Simulation summary

| Formula | Symmetry | Case | Functional | Remark | Result |
|---|---|---|---|---|---|
| rhombohedral GaIn₃Mg₂O₈ | R3̄m, No. 166 | under biaxial strain of -3.6% in the (112̄0) plane | r²SCAN+D4 | - | strain energy Es 27.13 meV atom⁻¹; mean in-plane stress σ∥ (positive = tensile) -9.987 GPa |
| LiAgAl2Se4 | I-42m | +3.6% shear strain between [110] and [001] | PET-OMAD-S (machine-learned potential) | - | strain energy Es 1.772 meV atom⁻¹; shear stress τ 0.690 GPa |
| awaruite (FeNi₃) | - | uniaxial strain ∥ [110]: -2% | SevenNet-0 (machine-learned potential) | - | strain energy Es 2.134 meV atom⁻¹; uniaxial stress (tension positive) -3.301 GPa |
| tetragonal Al₂AsInP₂ | I4̄m2, No. 119 | under biaxial strain of -4.5% in the (110) plane | r²SCAN+D4 | - | strain energy Es 37.07 meV atom⁻¹; mean in-plane stress σ∥ (positive = tensile) -6.096 GPa |
| rhombohedral HNaSeZn | R3̄m, No. 166 | under biaxial strain of +0.75% in the (112̄0) plane | r²SCAN | - | strain energy Es 0.438 meV atom⁻¹; mean in-plane stress σ∥ (positive = tensile) 0.507 GPa |
| tetragonal lead diselenide | I4/mcm, No. 140 | under biaxial strain of +1.5% in the (001) plane | vdW-DF3-opt2 | - | strain energy Es 3.207 meV atom⁻¹; mean in-plane stress σ∥ (positive = tensile) 1.299 GPa |
| Zn2SeTe | R3m | +3% biaxial strain in the (0001) plane, other dimensions held | SevenNet-0 (machine-learned potential) | - | strain energy Es 15.26 meV atom⁻¹; mean in-plane stress σ∥ (positive = tensile) 2.880 GPa |
| monoclinic Al₄Ge₃P₄Si | Cm, No. 8 | under biaxial strain of +1% in the (001) plane | MACE-MPA-0+D3(BJ) (machine-learned potential) | - | strain energy Es 2.160 meV atom⁻¹; mean in-plane stress σ∥ (positive = tensile) 1.640 GPa |
| hexagonal lanthanum(III) oxide | P3̄m1, No. 164 | uniaxial strain ∥ [112̄0]: +3% | optB88-vdW | - | strain energy Es 4.229 meV atom⁻¹; uniaxial stress (tension positive) 2.800 GPa |
| hexagonal CsLa₂O₄Rb | P6̄m2, No. 187 | under biaxial strain of -1.5% in the (0001) plane | TM | - | strain energy Es 5.836 meV atom⁻¹; mean in-plane stress σ∥ (positive = tensile) -2.911 GPa |
| Cu3Au-type NiPt₃ | - | +4.5% shear, axes [110] and [001] | HSE06 | doubtful: the cells may be in different spin or electronic states, so their differences needn't come from the stated change | strain energy Es -116.2 meV atom⁻¹ |
| tetragonal AgCuHgS₄Sn | I4̄, No. 82 | under biaxial strain of +1.5% in the (100) plane | r²SCAN | - | strain energy Es 1.642 meV atom⁻¹; mean in-plane stress σ∥ (positive = tensile) 0.766 GPa |